Simulation summary

Q: What does DFT-PBEsol give for an Au dopant on a Fe site in CuAl2-type diiron boride (1 of 16 replaced)?
A: The energy of substitution is 2.4 eV.

Task: estimate the SCAN result for neutral Nb on the Pt site (site 2 of 4) in Pt9NbZr2 (space group P4/mmm) (vs. pure elements, 24 atoms/cell) (remark: doubtful: it includes the strain energy of another functional's geometry).
Answer: energy of formation 1.1 eV